crystal & space group & functional & result \\
\hline
LiMgZn3P3 & Cm & r²SCAN, for one domain at 0 K & size of the longitudinal piezoelectric coefficient d along c 0.7 pC/N \\
RbBrF & I4/mmm, #139 & r2SCAN & formation energy -1.96 eV per atom \\